Calculated properties

compound; symmetry; case; functional; remark; result; experimental value
CrCo₂Zn₃; Cmmm, No. 65; -; PET-OMat-S (machine-learned potential); -; formation energy 0.1 eV/atom; -
Hf₂ZrNbS₈; P3m1, No. 156; at 8 GPa; rev-vdW-DF2; -; density of states within about 0.4 eV of the Fermi level 0.244 states/eV per atom; -
Sc₅InN₆; P4/mmm, No. 123; -; HSEsol; -; theoretical band gap 1.1 eV; -
NpH₃; P-3m1, No. 164; +3.6% biaxial strain in the (0001) plane; DFT (PBEsol); -; "lattice constant a 3.742 Å; lattice constant c 6.436 Å; density 10.21 g/cm³; mean distance to the nearest neighbour 2.056 Å; shortest distance from H to its first shell of neighbours 1.949 Å; longest distance from H to its first shell of neighbours 2.507 Å"; unstrained NpH3 (P-3c1): density = 9.64 g/cm³ (298 K)
CrNiF₆; R-3, No. 148; -; PET-OMat-S (machine-learned potential); -; volume 13 Å³/atom; -
HfPd₉Si₂; P4/mmm, No. 123; -; r2SCAN meta-GGA; -; "density of states within about 0.4 eV of the Fermi level 0.319 states/eV per atom; shear modulus (Hill average) 74.31 GPa; Young's modulus (Hill average) 197.5 GPa; elastic constant C11 264.7 GPa; elastic constant C12 160.0 GPa; elastic constant C13 154.1 GPa"; -
Si₄CSn₃; Pmm2, No. 25; -1% biaxial strain in the (001) plane; DFT (PBEsol); -; volume 21 Å³/atom; -
CaRu₂BSi₂; P4/mmm, No. 123; -; DFT (PBEsol); -; bulk modulus 164 GPa; -
Ti₃TaCo₄Ga₄; Pmm2, No. 25; -; r2SCAN meta-GGA; -; magnetic moment 0.5 μB/atom; -
K₂O; R-3m, No. 166; -; DFT-LDA; doubtful: it relaxed to a cell whose proportions differ from the given one's by over 8%; hole mass (harmonic mean over directions) 4.457 m_e; -
Fe₃Sn₂Ge; P6/mmm, No. 191; spins 120° order; DFT (PBEsol); doubtful; density of states within about 0.2 eV of the Fermi level 1.214 states/eV per atom; -
UCo5Si3; P4/mmm; -; DFT (PBEsol); -; formation energy -0.5 eV/atom; -
Zr₂NiSbP; P6₃/mmc, No. 194; -; r2SCAN meta-GGA; -; formation energy -1.0 eV/atom; -
Pb₃SnSe₄; I-42m, No. 121; on the lattice of Cd3SnSe4; HSE06 hybrid DFT; -; theoretical band gap 0.0 eV; -
ZnHg3Se2Te2; Cmm2; -; PET-MAD-S 1.6+D3(BJ) (machine-learned potential); -; "shear modulus (Hill average) 15.89 GPa; Young's modulus (Hill average) 42.83 GPa; Poisson's ratio (Hill average) 0.348; longitudinal speed of sound in a polycrystal 3.023 km/s; transverse speed of sound in a polycrystal 1.459 km/s; elastic Debye temperature 157.1 K"; -
LuRuZn₄; F-43m, No. 216; -; WC; doubtful: the average over energy may be far from the value at the Fermi level itself, and can even change the other way; density of states within about 0.2 eV of the Fermi level 0.622 states/eV per atom; -
HfCo₄Ge₃; I4/mmm, No. 139; -; r2SCAN meta-GGA; doubtful: it relaxed to a cell whose proportions differ from the given one's by over 8%; "elastic constant C13 143.9 GPa; elastic constant C33 246.3 GPa; elastic constant C44 5.18 GPa; largest spin moment on one atom 1.090 μB; Poisson's ratio (Hill average) 0.436; longitudinal speed of sound in a polycrystal 4.539 km/s"; -
Pb₆S₅Se; C2/m, No. 12; -1.6% uniaxial strain along [100]; DFT (PBEsol); doubtful: the gap is so narrow that the bands may be crossed or inverted; theoretical smallest direct gap 0.164 eV; -
Mn₄PdPtNi₄; P4/m, No. 83; -; DFT-LDA; -; lowest optical phonon at the zone centre (negative if imaginary) 120.5 cm⁻¹; -
MgPt₂Ni; P4/mmm, No. 123; no spin; DFT-LDA; -; density of states within about 0.4 eV of the Fermi level 0.973 states/eV per atom; -
KErO2; R-3m; +1.6% uniaxial strain along [0001]; DFT-LDA; -; "mean Fermi velocity 0.366 10⁵ m/s; spin polarisation near the Fermi level -100 %; largest spin moment on one atom 2.824 μB"; -
HZn₂PS₅; P-1, No. 2; -; mBJ; -; hole mass (harmonic mean over directions) 1.555 m_e; -
C₃H₆N₆O₅; P2₁/c, No. 14; at 1.5 GPa; TM; doubtful; hole mass (harmonic mean over directions) 6.705 m_e; -
MgGeTe₂; P4/mmm, No. 123; -; PET-OMAD-S (machine-learned potential); without LO-TO splitting; highest zone-center phonon 189 cm-1; -
Li₂CdTl; F-43m, No. 216; -; r2SCAN meta-GGA; -; lowest optical phonon at the zone centre (negative if imaginary) 106.5 cm⁻¹; -
TaNi₅Al₄; P4/mmm, No. 123; -; MACE-MPA-0 (machine-learned potential); -; formation energy -0.6 eV/atom; -
tetragonal TaRu; -; at 8 GPa; r2SCAN meta-GGA; -; "density of states within about 0.2 eV of the Fermi level 0.905 states/eV per atom; mean Fermi velocity 5.252 10⁵ m/s"; -
TaPt2Al2Ge; I4/mmm; -; HISS+SOC; -; volume 15 Å³/atom; -
K₂BaMnV₂O₈; P-3m1, No. 164; -1% biaxial strain in the (11-20) plane; EV93; -; electron effective mass 1.86 m_e; -
RbMgLiTe₂; I-4m2, No. 119; -; DFT (PBEsol); -; "elastic constant C33 31.82 GPa; elastic constant C44 6.97 GPa; Poisson's ratio (Hill average) 0.272; longitudinal speed of sound in a polycrystal 2.917 km/s; transverse speed of sound in a polycrystal 1.633 km/s; elastic Debye temperature 171.9 K"; -
SrTaNO₂; Pmc2₁, No. 26; -2% uniaxial strain along [010]; r2SCAN meta-GGA; -; volume 13 Å³/atom; -
KCdCrBr₆; P312, No. 149; -; PBEsol+SOC; -; magnetic moment 0.3 μB/atom; -